Calculated properties

rev-vdW-DF2 run on CH2CC(ads) on CoSi2(111) with Si termination finished: net charge of the adsorbed species by Bader analysis = -1.41 e, adsorption-induced work function change at a coverage of one adsorbate per 1.12 nm² = -0.34 eV, maximum harmonic vibrational wavenumber of the adsorbate = 3032 cm⁻¹
r²SCAN+rVV10 run on atomic F adsorbed on bare Si(111), with adatoms and rest atoms (2×2), coverage of 0.65 nm⁻² (remark: the gap nearly closes, so it's sensitive to the cell and method; some Bader basins are ill defined) finished: net charge of the adsorbed species by Bader partitioning = -0.88 e
r²SCAN+rVV10 run on SiH(NMe2)3 adsorbed on bare W(110), adsorbed without dissociation, 0.88/nm² (remark: at best metastable, as a reacted form is lower in r2SCAN+rVV10) finished: net charge of the adsorbed species by Bader partitioning = -0.52 e, adsorbate-induced work function change = -1.58 eV
rev-vdW-DF2 run on MoBr adsorbed on Si-terminated tetragonal MoSi2(112) finished: net charge of the adsorbed species by Bader analysis = -0.03 e, adsorption-induced work function change at a coverage of one adsorbate per 1.24 nm² = 0.33 eV, maximum harmonic vibrational wavenumber of the adsorbate = 292 cm⁻¹
rev-vdW-DF2 run on C2H2 on N-precovered Rh(111) (4.0 N/nm²), 1.01 nm² of surface per periodic cell finished: net charge of the adsorbed species by Bader analysis = -0.23 e, change in work function due to adsorption = -0.39 eV, maximum harmonic vibrational wavenumber of the adsorbate = 3037 cm⁻¹
rev-vdW-DF2 run on CH2C(O)CHCCH on Al/Ir-terminated IrAl(110) finished: net charge of the adsorbed species by Bader analysis = -1.61 e, adsorption-induced work function change at a coverage of one adsorbate per 1.02 nm² = -0.56 eV, maximum harmonic vibrational wavenumber of the adsorbate = 3094 cm⁻¹
rev-vdW-DF2 run on OH adsorbate on a Si/Ti-terminated (131) slab of C54-type TiSi2 (bulk axes a < b < c) finished: net charge of the adsorbed species by Bader analysis = -0.56 e, adsorption-induced work function change at a coverage of one adsorbate per 1.11 nm² = -0.10 eV, maximum harmonic vibrational wavenumber of the adsorbate = 3794 cm⁻¹
rev-vdW-DF2 run on Ni(iPr-amd)2 adsorbed on Ni/Si-terminated NiSi(111) precovered with 2.6 Si per nm², 1.54 nm² cell, iPr-amd: N,N'-diisopropylacetamidinate (remark: the surface itself rearranges; the layer rearranges into a higher form than its reference, and a lower one may exist) finished: net charge of the adsorbed species by Bader analysis = -1.26 e, change in work function due to adsorption = -1.34 eV, maximum harmonic vibrational wavenumber of the adsorbate = 3119 cm⁻¹
r²SCAN+rVV10 run on O3/β-Ga2O3(010) (clean surface), adsorbed without dissociation, 0.73/nm² (remark: the program warned about an electronic state; the gap nearly closes, so it's sensitive to the cell and method; the surface is metastable, as it has a lower form) finished: net charge of the adsorbed species by Bader partitioning = -0.71 e, shift in the local vacuum level above the surface upon adsorption = 0.23 eV, absolute value of the Hirshfeld magnetic moment on the adsorbate = 0.92 μ_B
r²SCAN+rVV10 run on Mo(NMe2)4 adsorbed on Ru(0001), with a full layer of H in fcc hollows, coverage 0.99 per nm², intact (remark: at best metastable, as a reacted form is lower in r2SCAN+rVV10) finished: net charge of the adsorbed species by Bader partitioning = 0.47 e, adsorbate-induced work function change = -2.49 eV, absolute value of the Hirshfeld magnetic moment on the adsorbate = 0.60 μ_B
rev-vdW-DF2 run on Ir(acac)(CO) surface species (acac = 2,4-pentanedionate) on (111)-oriented Ir, acac: acetylacetonate finished: net charge of the adsorbed species by Bader analysis = 0.00 e, adsorption-induced work function change at a coverage of one adsorbate per 1.61 nm² = -0.77 eV, maximum harmonic vibrational wavenumber of the adsorbate = 3117 cm⁻¹
rev-vdW-DF2 run on CH3CH(CH2)NC(CH3)NC(CH2)CH2 adsorbed on Cu(111) finished: net charge of the adsorbed species by Bader analysis = -0.89 e, adsorption-induced work function change at a coverage of one adsorbate per 1.41 nm² = -0.96 eV, maximum harmonic vibrational wavenumber of the adsorbate = 3114 cm⁻¹
r²SCAN+rVV10 run on Si(OEt)4 adsorbed on bare RuAl(110), coverage 1.00 per nm², intact (remark: at best metastable, as a reacted form is lower in r2SCAN+rVV10) finished: net charge of the adsorbed species by Bader partitioning = -0.93 e, adsorbate-induced work function change = -1.25 eV
r²SCAN+rVV10 run on Cl2/α-quartz SiO2(0001), geminal silanol density 9.7 nm⁻², adsorbed without dissociation, 0.70/nm² finished: net charge of the adsorbed species by Bader partitioning = -0.01 e, shift in the local vacuum level above the surface upon adsorption = -0.02 eV
r²SCAN+rVV10 run on BI3 adsorbed on hydroxylated α-Al2O3(0001), with 15.3 bridging OH per nm², coverage 0.73 per nm², intact (remark: a bond of the surface opens) finished: net charge of the adsorbed species by Bader partitioning = 0.11 e, shift in the local vacuum level above the surface upon adsorption = 1.79 eV
rev-vdW-DF2 run on Al* on Mo(110) finished: net charge of the adsorbed species by Bader analysis = 0.47 e, adsorption-induced work function change at a coverage of one adsorbate per 1.12 nm² = -0.17 eV, maximum harmonic vibrational wavenumber of the adsorbate = 281 cm⁻¹
rev-vdW-DF2 run on Ta(NH)Cl adsorbed on (10-11)-oriented ε-TaN terminated by nitrogen atoms finished: net charge of the adsorbed species by Bader analysis = -0.33 e, adsorption-induced work function change at a coverage of one adsorbate per 1.12 nm² = 0.30 eV, maximum harmonic vibrational wavenumber of the adsorbate = 3330 cm⁻¹
r²SCAN+rVV10 run on BH3(ads) on TiN(111) with NH termination, one NH on every next nitrogen lattice site, adsorbed without dissociation, 1.08/nm² (remark: an idealized termination; a bond of the surface opens) finished: net charge of the adsorbed species by Bader partitioning = 0.01 e, adsorbate-induced work function change = 1.30 eV
rev-vdW-DF2 run on Al(C2H5)3Cl on Al/Co-terminated CoAl(110) finished: net charge of the adsorbed species by Bader analysis = -0.55 e, adsorption-induced work function change at a coverage of one adsorbate per 0.91 nm² = -0.68 eV, maximum harmonic vibrational wavenumber of the adsorbate = 2999 cm⁻¹
r²SCAN+rVV10 run on tBuCOOH adsorbed on hydroxylated anatase TiO2(001), with 4.7 terminal OH per nm², adsorbed without dissociation, 0.78/nm² (remark: the real surface's reconstruction is left out) finished: net charge of the adsorbed species by Bader partitioning = 0.02 e, shift in the local vacuum level above the surface upon adsorption = -0.43 eV
rev-vdW-DF2 run on SiI2OC(CH3)(CHC(CH3)(O)) on CoSi(100) terminated by both Co and Si (remark: an adsorbate has partly split; some starts fell apart, so it may be short-lived) finished: net charge of the adsorbed species by Bader analysis = -0.86 e, adsorption-induced work function change at a coverage of one adsorbate per 1.56 nm² = -0.12 eV, maximum harmonic vibrational wavenumber of the adsorbate = 3076 cm⁻¹
rev-vdW-DF2 run on adsorbed Al(iPr-MeAMD)(CH3) on NiAl(110) with both Al and Ni in the top layer, iPr-amd: N,N'-diisopropylacetamidinate finished: net charge of the adsorbed species by Bader analysis = 0.43 e, adsorption-induced work function change at a coverage of one adsorbate per 1.64 nm² = -1.02 eV, maximum harmonic vibrational wavenumber of the adsorbate = 3037 cm⁻¹
r²SCAN+rVV10 run on RuO4 adsorbed on the clean m-HfO2(-111) surface, adsorbed without dissociation, 0.76/nm² (remark: the gap nearly closes, so it's sensitive to the cell and method) finished: net charge of the adsorbed species by Bader partitioning = -0.26 e, shift in the local vacuum level above the surface upon adsorption = -0.05 eV
rev-vdW-DF2 run on CH2CH on Hf/N-terminated HfN(100) (remark: the program warned about an electronic state) finished: net charge of the adsorbed species by Bader analysis = -0.74 e, adsorption-induced work function change at a coverage of one adsorbate per 1.03 nm² = 0.22 eV, maximum harmonic vibrational wavenumber of the adsorbate = 3018 cm⁻¹